With DFT-PBEsol, we obtain for AlSb$_2$O$_4$Br (P4/mmm) a n(193 nm) of 1.447, an Im(ñ) at 193 nm of 1.927 and a direction-averaged n(0) of 2.552.

Calculations on In$_2$GaNSb$_2$ (P3m1) ((11$\bar{2}$0) in-plane biaxial strain of +1.5%) with DFT-PBEsol yield an intrinsic resistivity at 300 K of 114 μΩ cm.

With DFT-HSE06, we obtain for LuRhPtAu (Pmmm) (in the ScRhPtAu lattice) a lowest optical-branch frequency at the BZ center (negative for an imaginary mode) of 112.9 cm-1.

Calculations on La$_2$S$_3$ (R$\bar{3}$c) with DFT-r2SCAN (remark: without LO-TO splitting) yield a maximum zone-center phonon frequency (no LO-TO splitting) of 296 cm-1.

With DFT-HSE06, we obtain for BeZn$_2$Te$_3$ (P3m1) (pressurized to 0.5 GPa) an a-axis length of 4.211 Å, a unit-cell parameter c of 10.36 Å, a crystal density of 5.456 g cm⁻³, a ⟨d$_{NN}$⟩ of 2.539 Å, a distance from tellurium to the closest atom in its first coordination shell of 2.427 Å and a longest Te–neighbour distance in the first coordination sphere of 2.644 Å.

Calculations on HfPdZn$_4$ (P6/mmm) with DFT-HSE06 yield a theoretical E$_{gap}$ of 0.0 eV.

With DFT-PBEsol, we obtain for GaAlAsSb (P3m1) a compression modulus of 61 GPa.

With DFT-PBEsol, we obtain for MgZn$_3$Se$_2$Te$_2$ (P3m1) (pressurized to 4 GPa) (remark: without LO-TO splitting) a maximum zone-center phonon frequency (no LO-TO splitting) of 337 cm-1.